Computed values

| Crystal | Symmetry | Method | Excess enthalpy over a mechanical mixture of P-6m2 NbS and P-6m2 NbSe [meV per atom] |
|---|---|---|---|
| ordered NbSe0.5S0.5 | Pmm2 | RPA@r2SCAN | -9.380 |